According to DD-r2SCANH, Ge substituting for Al (site 6 of 8) in Al8AsSb7 (P3m1) (1 in 32) (remark: doubtful: the step to a band edge, which was taken from another method's bands, may not hold here) has a calculated energy separation between the highest filled and lowest empty states of 0.000 eV.
At the PBEsol level, a neutral Sr interstitial in SrAu3Ge (C2/m) (30-atom cell) (remark: doubtful: the average over energy may be far from the value at the Fermi level itself, and can even change the other way) shows a density of electronic states g(E) within roughly 0.4 eV on either side of the Fermi level of 0.378 states/eV per atom.
At the vdW-DF2 level, a neutral Se self-interstitial in TaW₃SSe₇ (Pm, No. 6) (24-atom supercell, referenced to the pure elements) (remark: doubtful: it includes the strain energy of another functional's geometry) shows a formation energy E_f of 4.5 eV.
At the r2SCAN+rVV10 level, B1 PbSe shows a calculated widest DOS gap near the Fermi level E_F of 0.583 eV and a calculated energy separation between the highest filled and lowest empty states of 0.583 eV. In experiments on it, the band gap is 0.26 eV (NaCl type, at L).
At the r2SCAN level, Au₆AgSn₈ (R3̄, No. 148) shows a density of electronic states g(E) within roughly 0.4 eV on either side of the Fermi level of 0.383 states/eV per atom.
At the r2SCAN level, a (0001)-oriented surface of TaRh₃ (R3̄m, No. 166) (film thickness 4.4 Å) shows a surface energy γ of 2.4 J m⁻².
At the rMS-RPBEl level, Nb6Ta5Ti (Immm) (remark: doubtful: it includes the strain energy of another functional's geometry) shows a formation enthalpy of 0.0 eV atom⁻¹.
At the PBEsol level, MgScNO (P4/mmm, No. 123) shows an atomic volume of 10 Å3/atom.